First-principles data

Crystal & Symmetry & Functional & Electron mean free path λ at 300 K (r2SCAN) [nm] \\
\hline
tetragonal potassium copper selenide KCu$_{2}$Se$_{2}$ & I4/mmm, no. 139 & phonons alone in r²SCAN, at 300 K & 5.2 \\